At the RPBE on rescaled r2SCAN geometries level, a free-standing 1.48 nm thick (110) film of IrAl (Pm-3m) (7 atomic layers) (remark: not checked against measurements) shows a per-atom excess energy E<sub>exc</sub> vs. bulk (0 K) of 0.188 eV per atom and an excess energy per unit nominal surface area at 0 K of 1.62 J/m2.

According to PBEsol on rescaled r2SCAN geometries, a free-standing 1.56 nm diameter [0001] nanowire of MoP (P-6m2) (42 atoms per repeat, as Mo21P21) (remark: not checked against measurements) has a per-atom excess energy E<sub>exc</sub> vs. bulk (0 K) of 0.582 eV per atom and an excess energy per unit nominal surface area at 0 K of 2.55 J/m2.

At the r2SCAN on rescaled PBEsol geometries level, a freestanding nanowire (growth direction [110], diameter 0.46 nm) of cobalt (Fm-3m, cubic) (4 atoms in one repeat length) (remark: not checked against measurements) shows a per-atom excess energy E<sub>exc</sub> vs. bulk (0 K) of 1.562 eV per atom and an excess energy per unit nominal surface area at 0 K of 2.72 J/m2.

According to RPBE on rescaled r2SCAN geometries, a freestanding nanowire (growth direction [110], diameter 0.55 nm) of ruthenium monosilicide (Pm-3m, cubic) (Ru<sub>4</sub>Si<sub>4</sub> per period, 8 atoms in total) (remark: not checked against measurements) has a per-atom excess energy E<sub>exc</sub> vs. bulk (0 K) of 1.308 eV per atom and an excess energy per unit nominal surface area at 0 K of 2.29 J/m2.

At the RPBE on rescaled r2SCAN geometries level, a freestanding nanowire (growth direction [111], diameter 0.77 nm) of elemental silver (Fm-3m, cubic) (19 atoms in one repeat length) (remark: not checked against measurements) shows a per-atom excess energy E<sub>exc</sub> vs. bulk (0 K) of 0.418 eV per atom and an excess energy per unit nominal surface area at 0 K of 0.71 J/m2.

According to RPBE on rescaled r2SCAN geometries, a freestanding nanowire (growth direction [110], diameter 0.45 nm) of iridium (Fm-3m, cubic) (3 atoms in one repeat length) (remark: not checked against measurements; the relaxation wasn't fully converged) has a per-atom excess energy E<sub>exc</sub> vs. bulk (0 K) of 2.240 eV per atom and an excess energy per unit nominal surface area at 0 K of 2.76 J/m2.

At the RPBE on rescaled r2SCAN geometries level, an unsupported 3.02-nm-thick nanosheet with (0001) faces, made of osmium (P6<sub>3</sub>/mmc, hexagonal) (thickness of 14 atomic planes) (remark: not checked against measurements) shows a per-atom excess energy E<sub>exc</sub> vs. bulk (0 K) of 0.163 eV per atom and an excess energy per unit nominal surface area at 0 K of 2.76 J/m2.

According to RPBE on rescaled r2SCAN geometries, a freestanding nanowire (growth direction [111], diameter 0.85 nm) of nickel monoaluminide (Pm-3m, cubic) (Al<sub>12</sub>Ni<sub>12</sub> per period, 24 atoms in total) (remark: not checked against measurements) has a per-atom excess energy E<sub>exc</sub> vs. bulk (0 K) of 0.619 eV per atom and an excess energy per unit nominal surface area at 0 K of 1.73 J/m2.

According to RPBE on rescaled r2SCAN geometries, a freestanding nanowire (growth direction [100], diameter 1.69 nm) of molybdenum (Im-3m, cubic) (45 atoms in one repeat length) (remark: not checked against measurements) has a per-atom excess energy E<sub>exc</sub> vs. bulk (0 K) of 0.670 eV per atom and an excess energy per unit nominal surface area at 0 K of 2.85 J/m2.

According to RPBE on rescaled r2SCAN geometries, a freestanding nanowire (growth direction [010], diameter 0.47 nm) of dinickel silicide (Pnma, orthorhombic) (Ni<sub>4</sub>Si<sub>2</sub> per period, 6 atoms in total) (remark: not checked against measurements) has a per-atom excess energy E<sub>exc</sub> vs. bulk (0 K) of 1.081 eV per atom and an excess energy per unit nominal surface area at 0 K of 1.83 J/m2.

At the DFT-r2SCAN level, an unsupported 1.77-nm-thick nanosheet with (100) faces, made of cobalt disilicide (Fm-3m, cubic) (13 atomic layers, symmetric Si termination) (remark: not checked against measurements) shows a per-atom excess energy E<sub>exc</sub> vs. bulk (0 K, extra atoms vs. diamond Si) of 0.174 eV per atom and a surface energy per nominal area at 0 K (excess atoms referenced to diamond-cubic Si) of 1.98 J/m2.

At the r2SCAN on rescaled PBEsol geometries level, a freestanding nanowire (growth direction [100], diameter 0.86 nm) of platinum (Fm-3m, cubic) (15 atoms in one repeat length) (remark: not checked against measurements) shows a per-atom excess energy E<sub>exc</sub> vs. bulk (0 K) of 0.999 eV per atom and an excess energy per unit nominal surface area at 0 K of 2.25 J/m2.